First-principles data

Q: What does HSE give for a N–H defect pair (N_{O}–Hᵢ) in monoclinic ZrO₂ (lowest-energy structure taken separately for each charge) (remark: the pair may not be bound; not checked against measurements)?
A: The relaxation volume for q = -2, EF at the VBM is 4.7 Å^3, the defect relaxation volume in charge state -2 at EF = E_CBM is 5.8 Å^3, the change in formation energy per unit tensile biaxial strain in the (001) plane for charge state -2 with the Fermi level at the valence band maximum is -190 meV/% and the rate of change of formation energy with axial tensile strain, stress applied along [100] only, charge -2, electron chemical potential at the valence band maximum is -127 meV/%.

Task: estimate the r2SCAN on r2SCAN+rVV10 geometries result for a surface Ti atom (bonded to H and 5 N; 0.1 Å below the adsorbate-free surface's top heavy atom; one of 2 alike) beside intact adsorbed trisilylamine on bare TiN(100) (coverage 0.86 per nm²) (remark: at best metastable, as a reacted form is lower).
Answer: ground-state QTAIM charge of Ti 1.83 e and QTAIM charge of Ti in the presence of the core hole, including the hole's charge 1.45 e

Task: estimate the a collision-limit estimate on CCSD(T)//PBE0-D3(BJ) result for the gas-phase reaction Cu(acac)(C2H4) → Cu(acac) + C2H4 (acac: acetylacetonato) (remark: not checked against measurements).
Answer: upper-bound log10 k(p→∞) at 200 °C, with k in s⁻¹ 0.5, upper-bound log10 k(p→∞) at 300 °C, with k in s⁻¹ 3.6 and upper-bound log10 k(p→∞) at 400 °C, with k in s⁻¹ 5.7

Q: What does harmonic transition-state theory on optB88-vdW//rev-vdW-DF2 give for the reaction Zr(N(CH3)2)* → Zr(CH3NCH2)* + H* on Si-terminated ZrSi2(021) (axes c < a < b) (remark: the same calculation in rev-vdW-DF2 missed its lab check on barriers; the barrier may be too low, as DFT didn't follow the whole path)?
A: The log10 of the rate constant of the forward reaction in s⁻¹ at 200 °C is 3.2, the log10 of the rate constant of the forward reaction in s⁻¹ at 300 °C is 4.7, the log10 of the rate constant of the forward reaction in s⁻¹ at 400 °C is 5.9 and the log10 of the reverse rate constant in s⁻¹ at 300 °C, per site at unit coverages is 7.3.

Q: What does transition-state theory on ωB97M-V//r2SCAN+rVV10 give for the reaction O-H* + Si(nPr)(OMe)3 → O-Si(nPr)(OMe)2* + MeOH (Si(nPr)(OMe)3 = trimethoxy(propyl)silane) on amorphous SiO₂ with 4.1 OH per 100 Å² of surface (1.45 nm² surface unit cell, gas-phase pressure of 10 Pa) (remark: r2SCAN+rVV10 missed its lab check on sticking probabilities; one patch of a glass that a learned potential made; the slab has a lower form)?
A: The log10(r_net / s⁻¹) per site at 150 °C, competing reactions neglected is -5.0, the log10(r_net / s⁻¹) per site at 250 °C, competing reactions neglected is -4.6, the log10(r_net / s⁻¹) per site at 350 °C, competing reactions neglected is -4.6 and the log10(r_net / s⁻¹) per site at 450 °C, competing reactions neglected is -4.6.

Task: estimate the ωB97M-V//ωB97X-D3(BJ) result for the electron-induced dipolar dissociation of gaseous AlHCl₂ into H⁻ and AlCl₂⁺ (remark: not checked against measurements).
Answer: 0 K thermochemical threshold energy 10.59 eV

Q: What does ωB97M-V/SMD//B3LYP-D4 give for TS2 of the aqueous Si(OH)₃-GeH₃ + H2O reaction (Si–Ge cleavage, cluster model of SiGe) (3 further explicit waters, in pure water, associative path; at this point: Si-Ge breaks and H transfer)?
A: The Wiberg bond order between the central Si and the leaving Ge is 0.37, the partial charge on the central Si from IAO population analysis is 1.80 e and the leaving Ge atom charge (IAO) is -0.28 e.

Task: estimate the LC-ωPBE-D3(BJ)/SMD//B3LYP-D4 result for OH⁻-mediated Ga–P bond scission in the GaP model cluster GaCl₂(H₂O)-PH₂ in water (with 3 extra water molecules treated explicitly, 1 mol L⁻¹ etchant, via hydrolysis) (remark: this method missed its lab check; the metal has fewer neighbors than in many solids, so may react far more easily than its film; the metal may hold too few waters; ωB97M-V's barriers on metals are below measured ones).
Answer: Gibbs free energy barrier at 25 °C (largest rise from the reactants or any preceding minimum) 112.0 kJ mol⁻¹ and log10 of the per-bond transition state theory rate in s⁻¹ at 25 °C in 1 M etchant -6.8

Q: What does CCSD(T)//ωB97X-D3(BJ) give for gaseous ZnH(NEt2) (name: (diethylamido)hydridozinc) (remark: not checked against measurements)?
A: The first vertical ionization energy is 7.66 eV and the adiabatic ionization potential is 7.48 eV.

Task: estimate the PBE0-D3(BJ) result for the gas-phase reaction Zn(hfac)2 + H2O → Zn(OH)(hfac) + Hhfac (hfac: hexafluoroacetylacetonato) (remark: not checked against measurements).
Answer: enthalpy of reaction at 298 K 107.2 kJ mol⁻¹ and entropy of reaction at 298 K and 1 bar 62 J/(mol K)

Task: estimate the GGA-PBEsol result for a Ge dopant on a Sc site (Ge_{Sc}) in L12 Al₃Sc (remark: not checked against measurements).
Answer: isotropic elastic dipole (positive for lattice expansion) 1.5 eV

Task: estimate the PBE0-D3(BJ) result for the gas-phase reaction In(acac) + H2O → In(OH) + Hacac (acac: acetylacetonato) (remark: not checked against measurements).
Answer: enthalpy of reaction at 298 K 69.4 kJ mol⁻¹ and entropy of reaction at 298 K and 1 bar 28 J/(mol K)

Task: estimate the r2SCAN+rVV10 result for the etch step (*N)2(*NH)Si(NH2) + HF(g) + HF(g) → (*N)(*NH)SiF(NH2) + *NH + HF(g) (HF breaking the Si-N back bond (to *N), with a second HF as the proton's relay) on amorphous Si3N4 with 4.3 NH2 and 4.3 NH per nm² (at the Si that starts bonded to N at 1.71, N at 1.71, N at 1.81 and N at 1.85 Å, whose 1.81 Å bond breaks, 1.16 nm² cell) (remark: one patch of a glass that a learned potential made; one site of one small amorphous model; the surface is metastable, as it has a lower form).
Answer: energy of the highest occupied state of the initial slab, referenced to vacuum -4.52 eV and LUMO level of the slab before the etch step (E_vac = 0) -0.78 eV

Task: estimate the transition-state theory on r2SCAN+rVV10 result for the reaction HfCl4 → HfCl3* + Cl* at a full inhibitor layer of butanoic acid (bound by nPrCOOH → C4H7O* + O* + ½ H2; 4.0 per nm²), less one molecule per cell, on W(110) (clean surface) (1.48 nm² surface unit cell, gas-phase pressure of 10 Pa) (remark: not checked against measurements; from a constrained structure, not a true saddle; the inhibitors move aside, over an unknown barrier; the product can fall back, so it assumes a further step that takes 1 s; with estimated vibrations).
Answer: log10(r_net / s⁻¹) per site at 150 °C, competing reactions neglected 4.0, log10(r_net / s⁻¹) per site at 250 °C, competing reactions neglected 3.5 and log10(r_net / s⁻¹) per site at 350 °C, competing reactions neglected 3.1

Task: estimate the r²SCAN result for the 12 O atoms (those within 4 Å of the defect) at interstitial H (charge -1; as H on metal; nearest metals Ga at 1.8 Å, In at 1.9 Å, Ga at 2.7 Å, Zn at 3.0 Å and In at 3.1 Å) in InGaZnO₄ in the amorphous state (remark: not checked against measurements; a learned potential made the glass; usually not the lowest form at this charge; without the cell's charged background, about 0.2 eV higher per unit of positive charge).
Answer: initial-state ⟨EB(defect) − EB(no defect)⟩ for the O 1s level of the same atoms -0.17 eV

Q: What does HSE give for a vacancy of Hf in HfSiO4 (I41/amd) (in its lowest form at each charge) (remark: not checked against measurements)?
A: The relaxation volume in charge state 0 is 3.9 Å^3, the dE_f/dε for biaxial strain in the (001) plane, tension positive, q = 0 is -16 meV/% and the ∂E_form/∂ε for [100] uniaxial loading with free lateral relaxation, tensile strain positive, charge 0 is -8 meV/%.